Q: What does transition-state theory on RPBE//r²SCAN+rVV10 give for the reaction N-SiHCl2* + NH3 → N-SiHCl(NH2)* + HCl (co-reactant's ligand exchange; following N-H* + SiHCl3 → N-SiHCl2* + HCl; the grafted Si is bonded to one NH of the surface) on β-phase Si3N4(0001) with surface group densities of 6.0 nm⁻² (NH2) and 6.0 nm⁻² (NH) (1.50 nm² cell) (remark: r2SCAN+rVV10 missed its lab check on barriers; the products lie above the transition state)?
A: The log rate (base 10, s⁻¹ per free site) with the gas at 1 Torr as the initial state, at 100 °C is -2.7, the log rate (base 10, s⁻¹ per free site) with the gas at 1 Torr as the initial state, at 200 °C is -1.7, the log rate (base 10, s⁻¹ per free site) with the gas at 1 Torr as the initial state, at 300 °C is -1.0 and the log rate (base 10, s⁻¹ per free site) with the gas at 1 Torr as the initial state, at 400 °C is -0.5.

Task: estimate the HSE06 ΔSCF result for a Si atom (bonded to 3 O at 1.61 to 1.64 Å and 1 Si at 2.38 Å; 1.1 Å from the defect's centre; 4.1 Å into the amorphous SiO2 from the interface) at an O vacancy (charge 0; 4.7 Å into the amorphous SiO2 from the interface) in a stack of SiO2 on the (110) surface of Si0.75Ge0.25 constrained in plane to the silicon lattice (remark: atoms' shifts narrowly missed their lab check; one small model of the interface; the frozen core made Si's shifts 12% too large in test molecules; includes this model's interface dipole).
Answer: ΔEB(Si 2p) with respect to the mean EB inside the Si0.75Ge0.25 without the defect 3.07 eV

Task: estimate the transition-state theory on HSE06-D3(BJ)//r²SCAN+rVV10 result for the reaction PH3(g) → PH2* + H* (dissociative adsorption; PH2 goes to the Si atom and H to the As atom) at the two atoms of one dimer (bare Si and bare As) on clean Si(001)-2×1 (2.36 nm² cell) (remark: r2SCAN+rVV10 missed its lab check on barriers; a higher saddle may lie on the way; its electronic state is in doubt; the adsorbed state is at another site).
Answer: common logarithm of the rate constant in s⁻¹ for the adsorbed reactant to cross the barrier at 400 °C 2.3, common logarithm of the rate constant in s⁻¹ for the adsorbed reactant to cross the barrier at 600 °C 4.6, common logarithm of the rate constant in s⁻¹ for the adsorbed reactant to cross the barrier at 800 °C 6.1 and common logarithm of the rate constant in s⁻¹ for the adsorbed reactant to cross the barrier at 1000 °C 7.1

Q: What does r²SCAN give for an O vacancy with added NH near the interface of amorphous HfO2 on amorphous InGaZn4O7 (0.6 Å into the amorphous InGaZn4O7 from interface 1) (remark: one site in one model; the passivant doesn't stay bonded at the defect; this method missed its lab check)?
A: The d(O-H), q = +4 is 0.973 Å, the O-H stretch harmonic vibrational frequency in the +4 charge state is 3610 cm-1, the anharmonic O-H stretch vibration wavenumber, q = +4 is 3419 cm-1, the harmonic O-D stretch wavenumber at charge state +4 is 2628 cm-1 and the anharmonically corrected O-D stretch wavenumber for charge state +4 is 2526 cm-1.

Task: estimate the LAK ΔSCF on r²SCAN geometries result for an N atom (bonded to 2 Ta at 1.98 to 2.04 Å and 1 Hf at 2.08 Å; 1.2 Å from the defect's centre; 1.5 Å into the amorphous HfO2 from the electrode's outer plane) at an O vacancy (2.0 Å into the amorphous HfO2 from the electrode's outer plane) in a stack of amorphous HfO2 layer between (001)-oriented TaN electrodes with an additional 4.8 oxygen atoms per square nanometre (remark: atoms' shifts narrowly missed their lab check; one small model of the interface; the stack has a lower, rebuilt form; includes a wider rearrangement of the stack; atoms move off their sites; a lower structure may be missing).
Answer: EB(N 1s) relative to EF, calibrated to one measured peak 396.12 eV and N 1s BE shift vs. the mean BE inside the defect-free electrode -1.85 eV

Task: estimate the ωB97X-D3(BJ) result for gaseous SiF3(NiPr2)⁺ (doublet, cation of: (diisopropylamino)trifluorosilane).
Answer: distance from central Si to ligand F 1.558 Å, Si–N distance 1.801 Å, smallest ∠(F–Si–F) 111 deg, largest F–Si–F bond angle 113 deg, F-Si-N bond angle (min.) 106 deg and largest angle subtended at Si by F and N 109 deg

Task: estimate the rev-vdW-DF2 result for solid Zr(C14H20NSi2)(NMe2) (C14H20NSi2 has SMILES C[Si](C)([N-][Si](C)(C)[c-]1cccc1)[c-]1cccc1) (molecular crystal, space group P21/c, 4 formula units per primitive cell).
Answer: ⟨Zr–N⟩ 2.137 Å, ⟨Zr–C⟩ 2.544 Å, closest intermolecular H···H contact 2.11 Å, shortest intermolecular d(C···H) 2.69 Å and closest intermolecular C···C contact 3.50 Å

Q: What does r²SCAN+rVV10 give for wurtzite GaN with 8.33% Ca and 8.33% Si on the cation sublattice ((0001) film at +2% biaxial strain, one quasi-random Ga40Ca4Si4N48 cell)?
A: The mass density ρ is 5.437 g cm⁻³, the ω_eff,⊥ of the polar phonons (⊥ c) is 499 cm-1 and the effective frequency of polar phonons polarised along c is 502 cm-1.

Q: What does a collision-limit estimate on ωB97M-V//PBE0-D3(BJ) give for the gas-phase reaction TiCl3(OtBu) → TiCl2(OtBu) + Cl (remark: not checked against measurements)?
A: The maximum possible log10 k∞ at 200 °C, k∞ in s⁻¹ is -23.5, the maximum possible log10 k∞ at 300 °C, k∞ in s⁻¹ is -16.4 and the maximum possible log10 k∞ at 400 °C, k∞ in s⁻¹ is -11.4.

Q: What does HSE06 on r²SCAN geometries give for an In atom (bonded to 5 O at 2.06 to 2.38 Å) in a-InGaZnO (In:Ga:Zn = 3:1:1) (defect-free, quenched sample 1) (remark: such values missed their lab check, which had only other elements; a learned potential made the glass)?
A: The nuclear quadrupole interaction constant C_Q(¹¹⁵In) is 232 MHz.

Q: What does transition-state theory on rev-vdW-DF2//r²SCAN+rVV10 give for the reaction Mo(MeCp)(CO)2(NO) → O* + C8H7MoNO2* (Mo(MeCp)(CO)2(NO) = dicarbonyl(methylcyclopentadienyl)(nitrosyl)molybdenum) at a full inhibitor layer of bis(dimethylamino)dimethylsilane (bound by SiMe2(NMe2)2 → SiC6H17N2* + ½ H2; 2.0 per nm²), less one molecule per cell, on pristine Mo(110) (1.54 nm² cell, gas at 10 Pa) (remark: not checked against measurements; from a constrained structure, not a true saddle; with estimated vibrations)?
A: The log10 of the net rate per site in s⁻¹ at 150 °C, ignoring competing reactions is 4.2, the log10 of the net rate per site in s⁻¹ at 250 °C, ignoring competing reactions is 4.2 and the log10 of the net rate per site in s⁻¹ at 350 °C, ignoring competing reactions is 4.1.

Task: estimate the r²SCAN ΔSCF on r²SCAN+rVV10 geometries result for a C atom (bonded to H, 2 C and Hf; one of 5 alike) of intact adsorbed HfCp(NMe2)3 on hydroxylated monoclinic HfO2(-111), with 2.3 terminal OH and 2.3 bridging OH per nm² (coverage 0.76 per nm²) (remark: not checked against measurements).
Answer: carbon 1s core-electron binding energy shift (ΔCEBE) relative to C bonded to H, 2 C and Hf in tris(dimethylamino)cyclopentadienyl hafnium vapor 0.07 eV, initial-state part of the C 1s shift (relative to C bonded to H, 2 C and Hf in gaseous HfCp(NMe2)3) 0.88 eV and final-state (screening) part of the C 1s shift (relative to C bonded to H, 2 C and Hf in gaseous HfCp(NMe2)3) -0.81 eV